Simulation summary

Within r2SCAN+rVV10, bis(2,4-dimethylpentadienyl)ruthenium adsorbed on bare Cu(111) (1.48 nm² cell) is found to have an adsorption energy for molecular (undissociated) adsorption, negative if favourable of -1.17 eV. H2 adsorbed on methylated amorphous SiO2 (a model of SiOCH), with 2.8 Si-CH3 and 1.4 OH per nm², carrying the product of O-H* + CoCp2 → O-Co(C5H5)* + CpH (cell footprint 1.45 nm²) was studied in r2SCAN+rVV10 (remark: one patch of a glass that a learned potential made; the precursor's own reaction is doubtful; the slab may have a lower form), where its change in the surface-normal dipole moment per cell on adsorption, positive if its positive end is on the vacuum side equals -0.01 e Å, its adsorption-energy ZPE correction equals 0.17 eV and its harmonic adsorption entropy at 250 °C and 1 bar equals -130 J/(mol K).